Computed values

Q: What does HSE06 ΔSCF on r2SCAN geometries give for an O atom (neighbours Ga at 1.82 Å (which has 4 O), Zn at 1.94 Å (3 O), Zn at 1.96 Å (4 O); 2.62 Å from the defect) at interstitial H (charge -1; as H on metal; nearest metals Zn at 1.7 Å, Zn at 1.8 Å, Zn at 2.9 Å, In at 3.0 Å and Ga at 3.6 Å) in a-InGaZnO4 (low density, 5.24 g/cc) (remark: not checked against measurements; a learned potential made the glass; usually not the lowest form at this charge; includes a lasting rearrangement of the glass; without the cell's charged background, about 0.2 eV higher per unit of positive charge)?
A: The XPS chemical shift ΔEb of the O 1s level relative to its mean in the defect-free film is -0.77 eV.

Q: What does DD-r2SCAN give for a boron interstitial defect (B_i) in 4H-silicon carbide (total magnetization (μB): 1 for q = 0, 0 for q = -1) (remark: one charge is never the lowest (negative U); such barriers missed their lab check, and real ones can be far lower)?
A: The classical electron-capture energy barrier from the crossing of the configuration-coordinate curves, initial charge 0 is 0.00 eV, the Marcus electron-capture barrier, q = 0 is 0.01 eV and the activation barrier for capture of a hole at charge -1, Marcus model is 0.72 eV.

Task: estimate the HSE06+rVV10 on r2SCAN+rVV10 geometries result for one Na atom on a free-standing 1H-MoS2 sheet with an isolated Mo vacancy (remark: not checked against measurements; leaving the opening costs more).
Answer: trans-sheet penetration energy barrier measured from the as-landed position 0.80 eV

Task: estimate the HSE06 hybrid DFT result for the hydrogen-oxygen pair (H_i–O_i) in monoclinic HZO (space group Pc, No. 7) (polar orthorhombic phase, Hf and Zr in alternate (001) planes, charge 0, spin 1/2, about C1 symmetry, nucleus: Hf with 8 O at 2.10 to 2.64 Å, 2.13 Å from the atom with the most spin) (remark: this charge is never the stable one; the isotropic part lacks core polarization).
Answer: smallest-magnitude principal value of the ¹⁷⁷Hf hyperfine tensor -10.9 MHz, ¹⁷⁷Hf A-tensor eigenvalue of intermediate magnitude -12.2 MHz and hafnium-177 hyperfine interaction tensor eigenvalue farthest from zero -13.3 MHz

Q: What does HSE06 hybrid DFT give for a nickel atom occupying an indium lattice site (NiIn) in bixbyite indium(III) oxide (charge -1, spin 1, on the In site with 6 O at a mean 2.18 Å, about S6 symmetry, nucleus: In with 6 O at 2.11 to 2.25 Å, 3.81 Å from the atom with the most spin, mean of 6 alike) (remark: the isotropic part lacks core polarization)?
A: The smallest-magnitude principal value of the ¹¹⁵In hyperfine tensor is 4.76 MHz, the ¹¹⁵In A-tensor principal component (middle in magnitude) is 5.23 MHz and the principal ¹¹⁵In hyperfine coupling constant of largest magnitude is 6.78 MHz.

Q: What does PBEsol ΔSCF on r2SCAN+rVV10 geometries give for a C atom (bonded to O and Mo; one of 3 alike) of intact adsorbed Mo(CO)6 on bare Ir(111) (coverage 0.98 per nm²) (remark: its lab check passed, but had no case like this; at best metastable, as a reacted form is lower)?
A: The Fermi-referenced C 1s XPS binding energy calibrated to a single measured peak is 285.68 eV.

Q: What does r2SCAN+rVV10 on rescaled rev-vdW-DF2 geometries give for outward migration of hydrogen at Ru(0001) (H overlayer of areal density 10.5 nm⁻² (6 atoms per cell), most weakly held atom rising from its optimal site 2.15 to 4.3 Å beneath the surface to its optimal site no more than 2.15 Å beneath it, remainder left adsorbed) (remark: not checked against measurements)?
A: The overall activation energy (no ZPE) is 0.68 eV.

Q: What does HSE06 on r2SCAN geometries give for an O atom (bonded to 3 Ga; 2.57 Å from the defect) at an O vacancy (charge 0; the missing O was bonded to 3 Ga; nearest metals Ga at 1.2 Å, Ga at 1.9 Å, Ga at 2.5 Å, Ga at 3.3 Å and Ga at 3.4 Å) in amorphous Ga2O3 (remark: such values missed their lab check; a learned potential made the glass; includes a lasting rearrangement of the glass)?
A: The ¹⁷O C_Q is -6.13 MHz.

Task: estimate the HSE06-D3(BJ)//r2SCAN+rVV10 result for MoO2Cl2 adsorbed on a full inhibitor layer of (3-aminopropyl)triethoxysilane (bound by APTES + H* → SiC7H18NO2* + C2H6O; 1.4 per nm²), less one molecule per cell, on a-SiO2 with a surface OH coverage of 4.1 per nm² (A = 1.45 nm² per cell) (remark: not checked against measurements; one patch of a glass that a learned potential made; the slab has a lower form).
Answer: molecular E_ads, negative for exothermic adsorption -1.23 eV

Task: estimate the DFT (PBEsol) result for non-crystalline Rh65C35 (rapidly cooled from the liquid state) (remark: some light atoms bonded to each other; a learned potential made the glass).
Answer: shortest C–C distance 1.40 Å, minimum C–Rh interatomic distance 1.88 Å and shortest Rh–Rh distance 2.49 Å

Task: estimate the rev-vdW-DF2 result for NO(ads) on Mo(110) (in-plane cell area 1.12 nm²) (remark: at best metastable in rev-vdW-DF2; lies above a mixture of thinner and denser layers in rev-vdW-DF2).
Answer: electron work function at a surface coverage of 15.2 nm⁻² 6.79 eV and mean Bader charge per adsorbate at 15.2 per nm² -0.53 e

Q: What does RPBE//r2SCAN+rVV10 give for the reaction La* + 3 F* + Si(CH3)3(OCH3)(g) → La vacancy + LaF2(OCH3)(g) + SiF(CH3)3(g) at a top La atom (originally bonded to 9 F) on LaF3 (0001) (surface area of 1.33 nm² per cell) (remark: r2SCAN+rVV10 missed its lab check on which materials etch)?
A: The ΔE_rxn per atom removed (overall reaction) is 3.08 eV.

Q: What does PBE0-D3(BJ)//ωB97X-D3(BJ) give for the gas-phase dissociative electron attachment e⁻ + NiH(dmap) → NiH⁻ + dmap (dmap: 1-dimethylamino-2-propoxo) (remark: not checked against measurements; a ground state's spin is unsure)?
A: The thermodynamic threshold (T = 0 K) is 3.07 eV.

Q: What does HSE06 on r2SCAN geometries give for an O atom (bonded to 2 In and 1 Zn; 3.44 Å from the defect) at an O vacancy holding one H (charge -1; as H on metal; the missing O was bonded to 3 In; nearest metals In at 2.1 Å, In at 2.1 Å, In at 2.3 Å, In at 3.5 Å and Zn at 3.5 Å) in amorphous oxide of In and Zn in the atomic ratio 1:5 (remark: such values missed their lab check; a learned potential made the glass; it may ionize in a larger cell; metals trap two of the electrons, and in HSE06 such forms are almost never as stable as charge +1)?
A: The ¹⁷O C_Q is 5.60 MHz.

Q: What does RPBE on r2SCAN geometries give for vacancy-mediated silicon self-diffusion in tetragonal tungsten disilicide (space group I4/mmm, No. 139) (self-diffusion, rich conditions limited only by precipitation of the pure elements or spontaneous vacancies, not by secondary compounds) (remark: the same calculation in r2SCAN missed its lab check; may not be converged with the cell's size; diffusion in real samples may be far faster)?
A: The diffusion activation energy at the equilibrium vacancy concentration under W-rich conditions is 1.97 eV and the diffusion activation energy at the equilibrium vacancy concentration under Si-rich conditions is 2.43 eV.

Task: estimate the HSE06 on r2SCAN geometries result for a Zn atom (bonded to 6 O at 2.00 to 2.49 Å) in amorphous In-Ga-Zn oxide (In:Ga:Zn = 2:1:2) (defect-free, quenched sample 3) (remark: such values missed their lab check; a learned potential made the glass).
Answer: nuclear quadrupole coupling constant C_Q of ⁶⁷Zn 13.9 MHz